Calculated properties

PBEsol on r2SCAN+rVV10 geometries gives perovskite CaTiO3 with 4 Nd for Ca and 4 Al for Ti in 8 formula units (one quasi-random cell, stress-free, space group P1, pseudocubic axes a ≤ b ≤ c) (remark: not checked against measurements) an average calcium Born charge along a of 2.55 e, a mean Ca BEC along b of 2.64 e, an average Born effective charge of Ca along the c axis of 2.63 e, an average neodymium Born charge along a of 3.96 e, a mean Nd BEC along b of 4.09 e and an average Born effective charge of Nd along the c axis of 4.13 e.
PBEsol on r2SCAN+rVV10 geometries gives CaTiO3 in the perovskite structure with 3 Nd and 3 Al substituting for Ca and Ti, respectively, per 8 f.u. (SQS, no configurational averaging, zero stress, space group: P1, pseudocubic axes: a ≤ b ≤ c) (remark: not checked against measurements) an average calcium Born charge along a of 2.52 e, a mean Ca BEC along b of 2.51 e, an average Born effective charge of Ca along the c axis of 2.70 e, an average neodymium Born charge along a of 3.97 e, a mean Nd BEC along b of 4.21 e and an average Born effective charge of Nd along the c axis of 3.90 e.
PBEsol on r2SCAN+rVV10 geometries predicts that CaTiO3 in the perovskite structure with 1 Na and 1 F substituting for Ca and O, respectively, per 8 f.u. (Pm-symmetry configuration, lowest in energy of those found, stress σ = 0, pseudocubic directions with c ≥ b ≥ a) (remark: not checked against measurements) has an average calcium Born charge along a of 2.41 e, a mean Ca BEC along b of 2.43 e, an average Born effective charge of Ca along the c axis of 2.47 e, an average sodium Born charge along a of 1.14 e, a mean Na BEC along b of 1.16 e and an average Born effective charge of Na along the c axis of 1.02 e.